Simulation summary

With r2SCAN shifted to the HSE06 gap with spin–orbit coupling, we obtain for BiCaCl6Rb [P-31c] a lowest photon energy with direct absorption coefficient α_dir ≥ 1 μm⁻¹ of 4.03 eV, a calculated absorption threshold measured from the band-gap energy of 0.03 eV, a lowest photon energy with direct absorption coefficient α_dir ≥ 10 μm⁻¹ of 4.03 eV, an absorption coefficient at 589 nm from direct transitions of 0.00 per μm and a limiting efficiency of a 0.5-micrometre-thick solar cell based on the direct absorption spectrum of 0.0 %.
With r2SCAN+U shifted to the HSE06 gap, we obtain for AlMnO3 [P-1] a lowest photon energy with direct absorption coefficient α_dir ≥ 1 μm⁻¹ of 3.49 eV, a calculated absorption threshold measured from the band-gap energy of 0.19 eV, a lowest photon energy with direct absorption coefficient α_dir ≥ 10 μm⁻¹ of 3.61 eV, an absorption coefficient at 589 nm from direct transitions of 0.00 per μm and a limiting efficiency of a 0.5-micrometre-thick solar cell based on the direct absorption spectrum of 1.2 %.
With r2SCAN shifted to the HSE06 gap, we obtain for K2EuSi4O10F [P21/m] a lowest photon energy with direct absorption coefficient α_dir ≥ 1 μm⁻¹ of 4.30 eV, a calculated absorption threshold measured from the band-gap energy of 0.08 eV, a lowest photon energy with direct absorption coefficient α_dir ≥ 10 μm⁻¹ of 9.98 eV, an absorption coefficient at 589 nm from direct transitions of 0.00 per μm and a limiting efficiency of a 0.5-micrometre-thick solar cell based on the direct absorption spectrum of 0.0 %.
With r2SCAN+rVV10 shifted to the HSE06 gap, we obtain for F12Sb2Zn [P-1] a lowest photon energy with direct absorption coefficient α_dir ≥ 1 μm⁻¹ of 6.73 eV, a calculated absorption threshold measured from the band-gap energy of 0.16 eV, a lowest photon energy with direct absorption coefficient α_dir ≥ 10 μm⁻¹ of 7.47 eV, an absorption coefficient at 589 nm from direct transitions of 0.00 per μm and a limiting efficiency of a 0.5-micrometre-thick solar cell based on the direct absorption spectrum of 0.0 %.
Calculations on Cs2F4Pb [I4/mmm] with r2SCAN shifted to the HSE06 gap with spin–orbit coupling yield a lowest photon energy with direct absorption coefficient α_dir ≥ 1 μm⁻¹ of 3.74 eV, a calculated absorption threshold measured from the band-gap energy of 0.00 eV, a lowest photon energy with direct absorption coefficient α_dir ≥ 10 μm⁻¹ of 5.00 eV, an absorption coefficient at 589 nm from direct transitions of 0.00 per μm and a limiting efficiency of a 0.5-micrometre-thick solar cell based on the direct absorption spectrum of 0.4 %.
With r2SCAN+rVV10 shifted to the HSE06 gap, we obtain for Fr5BrF4 [C2/m] a lowest photon energy with direct absorption coefficient α_dir ≥ 1 μm⁻¹ of 5.47 eV, a calculated absorption threshold measured from the band-gap energy of 0.38 eV, a lowest photon energy with direct absorption coefficient α_dir ≥ 10 μm⁻¹ of 6.60 eV, an absorption coefficient at 589 nm from direct transitions of 0.00 per μm and a limiting efficiency of a 0.5-micrometre-thick solar cell based on the direct absorption spectrum of 0.0 %.
Calculations on U2O5 [C2/c] with r2SCAN+U shifted to the HSE06 gap yield a lowest photon energy with direct absorption coefficient α_dir ≥ 1 μm⁻¹ of 3.86 eV, a calculated absorption threshold measured from the band-gap energy of 0.73 eV, a lowest photon energy with direct absorption coefficient α_dir ≥ 10 μm⁻¹ of 5.27 eV, an absorption coefficient at 589 nm from direct transitions of 0.00 per μm and a limiting efficiency of a 0.5-micrometre-thick solar cell based on the direct absorption spectrum of 0.4 %.
Calculations on La2O6PuRb2 [C2/m] with r2SCAN shifted to the HSE06 gap yield a lowest photon energy with direct absorption coefficient α_dir ≥ 1 μm⁻¹ of 4.92 eV, a calculated absorption threshold measured from the band-gap energy of 1.66 eV, a lowest photon energy with direct absorption coefficient α_dir ≥ 10 μm⁻¹ of 5.51 eV, an absorption coefficient at 589 nm from direct transitions of 0.00 per μm and a limiting efficiency of a 0.5-micrometre-thick solar cell based on the direct absorption spectrum of 0.7 %.
With r2SCAN shifted to the HSE06 gap, we obtain for B2Ba3O12Ti3 [P-62m] a lowest photon energy with direct absorption coefficient α_dir ≥ 1 μm⁻¹ of 4.18 eV, a calculated absorption threshold measured from the band-gap energy of 0.45 eV, a lowest photon energy with direct absorption coefficient α_dir ≥ 10 μm⁻¹ of 4.72 eV, an absorption coefficient at 589 nm from direct transitions of 0.00 per μm and a limiting efficiency of a 0.5-micrometre-thick solar cell based on the direct absorption spectrum of 0.0 %.
With r2SCAN+rVV10 shifted to the HSE06 gap, we obtain for C6H4BrNO2 [P21/c] a lowest photon energy with direct absorption coefficient α_dir ≥ 1 μm⁻¹ of 4.41 eV, a calculated absorption threshold measured from the band-gap energy of 0.11 eV, a lowest photon energy with direct absorption coefficient α_dir ≥ 10 μm⁻¹ of 4.57 eV, an absorption coefficient at 589 nm from direct transitions of 0.00 per μm and a limiting efficiency of a 0.5-micrometre-thick solar cell based on the direct absorption spectrum of 0.0 %.
With r2SCAN shifted to the HSE06 gap, we obtain for K2O6PbTe [R3] a lowest photon energy with direct absorption coefficient α_dir ≥ 1 μm⁻¹ of 3.80 eV, a calculated absorption threshold measured from the band-gap energy of 0.69 eV, a lowest photon energy with direct absorption coefficient α_dir ≥ 10 μm⁻¹ of 4.11 eV, an absorption coefficient at 589 nm from direct transitions of 0.00 per μm and a limiting efficiency of a 0.5-micrometre-thick solar cell based on the direct absorption spectrum of 1.1 %.
With r2SCAN+U shifted to the HSE06 gap, we obtain for Br6CaCeRb [P-31c] a lowest photon energy with direct absorption coefficient α_dir ≥ 1 μm⁻¹ of 6.27 eV, a calculated absorption threshold measured from the band-gap energy of 1.45 eV, a lowest photon energy with direct absorption coefficient α_dir ≥ 10 μm⁻¹ of 7.24 eV, an absorption coefficient at 589 nm from direct transitions of 0.00 per μm and a limiting efficiency of a 0.5-micrometre-thick solar cell based on the direct absorption spectrum of 0.0 %.
Calculations on F4RaSr [I41/amd] with r2SCAN shifted to the HSE06 gap with spin–orbit coupling yield a lowest photon energy with direct absorption coefficient α_dir ≥ 1 μm⁻¹ of 8.27 eV, a calculated absorption threshold measured from the band-gap energy of 0.33 eV, a lowest photon energy with direct absorption coefficient α_dir ≥ 10 μm⁻¹ of 8.92 eV, an absorption coefficient at 589 nm from direct transitions of 0.00 per μm and a limiting efficiency of a 0.5-micrometre-thick solar cell based on the direct absorption spectrum of 0.0 %.
Calculations on LaO3Sc [P63/mmc] with r2SCAN shifted to the HSE06 gap yield a lowest photon energy with direct absorption coefficient α_dir ≥ 1 μm⁻¹ of 5.56 eV, a calculated absorption threshold measured from the band-gap energy of 0.65 eV, a lowest photon energy with direct absorption coefficient α_dir ≥ 10 μm⁻¹ of 6.55 eV, an absorption coefficient at 589 nm from direct transitions of 0.00 per μm and a limiting efficiency of a 0.5-micrometre-thick solar cell based on the direct absorption spectrum of 0.0 %.
Calculations on Cl4ITl [Fddd] with r2SCAN+rVV10 shifted to the HSE06 gap yield a lowest photon energy with direct absorption coefficient α_dir ≥ 1 μm⁻¹ of 3.07 eV, a calculated absorption threshold measured from the band-gap energy of 0.37 eV, a lowest photon energy with direct absorption coefficient α_dir ≥ 10 μm⁻¹ of 3.76 eV, an absorption coefficient at 589 nm from direct transitions of 0.00 per μm and a limiting efficiency of a 0.5-micrometre-thick solar cell based on the direct absorption spectrum of 3.0 %.
With r2SCAN shifted to the HSE06 gap, we obtain for Nb12WO33 [C2] a lowest photon energy with direct absorption coefficient α_dir ≥ 1 μm⁻¹ of 4.12 eV, a calculated absorption threshold measured from the band-gap energy of 0.68 eV, a lowest photon energy with direct absorption coefficient α_dir ≥ 10 μm⁻¹ of 4.50 eV, an absorption coefficient at 589 nm from direct transitions of 0.00 per μm and a limiting efficiency of a 0.5-micrometre-thick solar cell based on the direct absorption spectrum of 0.1 %.
With r2SCAN+rVV10 shifted to the HSE06 gap, we obtain for C11H18O3 [P21] a lowest photon energy with direct absorption coefficient α_dir ≥ 1 μm⁻¹ of 6.11 eV, a calculated absorption threshold measured from the band-gap energy of 0.44 eV, a lowest photon energy with direct absorption coefficient α_dir ≥ 10 μm⁻¹ of 6.67 eV, an absorption coefficient at 589 nm from direct transitions of 0.00 per μm and a limiting efficiency of a 0.5-micrometre-thick solar cell based on the direct absorption spectrum of 0.0 %.
Calculations on F6InTiZn [C2/c] with r2SCAN+U shifted to the HSE06 gap yield a lowest photon energy with direct absorption coefficient α_dir ≥ 1 μm⁻¹ of 4.79 eV, a calculated absorption threshold measured from the band-gap energy of 1.45 eV, a lowest photon energy with direct absorption coefficient α_dir ≥ 10 μm⁻¹ of 5.00 eV, an absorption coefficient at 589 nm from direct transitions of 0.00 per μm and a limiting efficiency of a 0.5-micrometre-thick solar cell based on the direct absorption spectrum of 0.4 %.
Calculations on ClN3Pb [P21/m] with r2SCAN shifted to the HSE06 gap yield a lowest photon energy with direct absorption coefficient α_dir ≥ 1 μm⁻¹ of 3.84 eV, a calculated absorption threshold measured from the band-gap energy of 0.02 eV, a lowest photon energy with direct absorption coefficient α_dir ≥ 10 μm⁻¹ of 3.87 eV, an absorption coefficient at 589 nm from direct transitions of 0.00 per μm and a limiting efficiency of a 0.5-micrometre-thick solar cell based on the direct absorption spectrum of 0.2 %.
Calculations on CaMgAsCl [R-3m] with r2SCAN+rVV10 shifted to the HSE06 gap yield a lowest photon energy with direct absorption coefficient α_dir ≥ 1 μm⁻¹ of 3.39 eV, a calculated absorption threshold measured from the band-gap energy of 0.76 eV, a lowest photon energy with direct absorption coefficient α_dir ≥ 10 μm⁻¹ of 3.85 eV, an absorption coefficient at 589 nm from direct transitions of 0.00 per μm and a limiting efficiency of a 0.5-micrometre-thick solar cell based on the direct absorption spectrum of 1.3 %.
Calculations on tetragonal boropollucite BCsO6Si2 with r2SCAN shifted to the HSE06 gap yield a lowest photon energy with direct absorption coefficient α_dir ≥ 1 μm⁻¹ of 8.31 eV, a calculated absorption threshold measured from the band-gap energy of 1.14 eV, a lowest photon energy with direct absorption coefficient α_dir ≥ 10 μm⁻¹ of 9.09 eV, an absorption coefficient at 589 nm from direct transitions of 0.00 per μm and a limiting efficiency of a 0.5-micrometre-thick solar cell based on the direct absorption spectrum of 0.0 %.
With r2SCAN shifted to the HSE06 gap, we obtain for AmClO3Ti [C2/m] a lowest photon energy with direct absorption coefficient α_dir ≥ 1 μm⁻¹ of 2.94 eV, a calculated absorption threshold measured from the band-gap energy of 0.05 eV, a lowest photon energy with direct absorption coefficient α_dir ≥ 10 μm⁻¹ of 3.15 eV, an absorption coefficient at 589 nm from direct transitions of 0.00 per μm and a limiting efficiency of a 0.5-micrometre-thick solar cell based on the direct absorption spectrum of 5.2 %.
Calculations on CaMnO8P2 [P-3] with r2SCAN+U shifted to the HSE06 gap yield a lowest photon energy with direct absorption coefficient α_dir ≥ 1 μm⁻¹ of 3.35 eV, a calculated absorption threshold measured from the band-gap energy of 0.08 eV, a lowest photon energy with direct absorption coefficient α_dir ≥ 10 μm⁻¹ of 3.44 eV, an absorption coefficient at 589 nm from direct transitions of 0.00 per μm and a limiting efficiency of a 0.5-micrometre-thick solar cell based on the direct absorption spectrum of 1.9 %.
With r2SCAN+rVV10 shifted to the HSE06 gap, we obtain for Br5Cs2RbSr [Immm] a lowest photon energy with direct absorption coefficient α_dir ≥ 1 μm⁻¹ of 5.17 eV, a calculated absorption threshold measured from the band-gap energy of 0.34 eV, a lowest photon energy with direct absorption coefficient α_dir ≥ 10 μm⁻¹ of 6.34 eV, an absorption coefficient at 589 nm from direct transitions of 0.00 per μm and a limiting efficiency of a 0.5-micrometre-thick solar cell based on the direct absorption spectrum of 0.0 %.
With r2SCAN shifted to the HSE06 gap, we obtain for CdGeO3 perovskite a lowest photon energy with direct absorption coefficient α_dir ≥ 1 μm⁻¹ of 3.93 eV, a calculated absorption threshold measured from the band-gap energy of 0.99 eV, a lowest photon energy with direct absorption coefficient α_dir ≥ 10 μm⁻¹ of 4.52 eV, an absorption coefficient at 589 nm from direct transitions of 0.00 per μm and a limiting efficiency of a 0.5-micrometre-thick solar cell based on the direct absorption spectrum of 0.3 %.
Calculations on Bi2GaO7Ta [Imma] with r2SCAN shifted to the HSE06 gap yield a lowest photon energy with direct absorption coefficient α_dir ≥ 1 μm⁻¹ of 3.74 eV, a calculated absorption threshold measured from the band-gap energy of 0.58 eV, a lowest photon energy with direct absorption coefficient α_dir ≥ 10 μm⁻¹ of 4.31 eV, an absorption coefficient at 589 nm from direct transitions of 0.00 per μm and a limiting efficiency of a 0.5-micrometre-thick solar cell based on the direct absorption spectrum of 0.5 %.
Calculations on C10H8ClN3O4 [P21] with r2SCAN+rVV10 shifted to the HSE06 gap yield a lowest photon energy with direct absorption coefficient α_dir ≥ 1 μm⁻¹ of 3.63 eV, a calculated absorption threshold measured from the band-gap energy of 0.05 eV, a lowest photon energy with direct absorption coefficient α_dir ≥ 10 μm⁻¹ of 3.67 eV, an absorption coefficient at 589 nm from direct transitions of 0.00 per μm and a limiting efficiency of a 0.5-micrometre-thick solar cell based on the direct absorption spectrum of 0.8 %.
With r2SCAN+U+rVV10 shifted to the HSE06 gap, we obtain for Cl3CrFRb2 [Immm] a lowest photon energy with direct absorption coefficient α_dir ≥ 1 μm⁻¹ of 3.23 eV, a calculated absorption threshold measured from the band-gap energy of 0.53 eV, a lowest photon energy with direct absorption coefficient α_dir ≥ 10 μm⁻¹ of 3.41 eV, an absorption coefficient at 589 nm from direct transitions of 0.00 per μm and a limiting efficiency of a 0.5-micrometre-thick solar cell based on the direct absorption spectrum of 2.1 %.
With r2SCAN+rVV10 shifted to the HSE06 gap, we obtain for C16H23N3O5 [P1] a lowest photon energy with direct absorption coefficient α_dir ≥ 1 μm⁻¹ of 3.84 eV, a calculated absorption threshold measured from the band-gap energy of 0.19 eV, a lowest photon energy with direct absorption coefficient α_dir ≥ 10 μm⁻¹ of 3.84 eV, an absorption coefficient at 589 nm from direct transitions of 0.00 per μm and a limiting efficiency of a 0.5-micrometre-thick solar cell based on the direct absorption spectrum of 0.2 %.
With r2SCAN shifted to the HSE06 gap, we obtain for Cs2NpO5Rb [Immm] a lowest photon energy with direct absorption coefficient α_dir ≥ 1 μm⁻¹ of 4.05 eV, a calculated absorption threshold measured from the band-gap energy of 1.02 eV, a lowest photon energy with direct absorption coefficient α_dir ≥ 10 μm⁻¹ of 4.08 eV, an absorption coefficient at 589 nm from direct transitions of 0.00 per μm and a limiting efficiency of a 0.5-micrometre-thick solar cell based on the direct absorption spectrum of 0.6 %.
With r2SCAN+rVV10 shifted to the HSE06 gap, we obtain for Cl8Pb2Th [Cm] a lowest photon energy with direct absorption coefficient α_dir ≥ 1 μm⁻¹ of 4.78 eV, a calculated absorption threshold measured from the band-gap energy of 0.49 eV, a lowest photon energy with direct absorption coefficient α_dir ≥ 10 μm⁻¹ of 4.97 eV, an absorption coefficient at 589 nm from direct transitions of 0.00 per μm and a limiting efficiency of a 0.5-micrometre-thick solar cell based on the direct absorption spectrum of 0.0 %.
With r2SCAN+U shifted to the HSE06 gap, we obtain for Cr4Mg3O24P6 [P-1] a lowest photon energy with direct absorption coefficient α_dir ≥ 1 μm⁻¹ of 4.67 eV, a calculated absorption threshold measured from the band-gap energy of 0.30 eV, a lowest photon energy with direct absorption coefficient α_dir ≥ 10 μm⁻¹ of 5.53 eV, an absorption coefficient at 589 nm from direct transitions of 0.00 per μm and a limiting efficiency of a 0.5-micrometre-thick solar cell based on the direct absorption spectrum of 0.0 %.